DFT results

aqueous [Y(H2PO4)(H2O)7]²⁺, square antiprismatic, singlet, ligand bound by 1 phosphoryl O, protonated at phosphoryl O ×2; ligand, in any protonation state: phosphate by B3LYP-D4/C-PCM with no outer waters -> bond length from Y to the ligand's phosphoryl O 2.289 Å, shortest bond length from Y to water 2.404 Å, longest bond length from Y to water 2.441 Å